Simulation summary

Rb₂SrZn₂SeS₃ [Cm] by GGA-PBEsol → energy of mixing from Rb2SrZn2S4 and Rb2SrZn2Se4 in the C2/m structure -2.602 meV/atom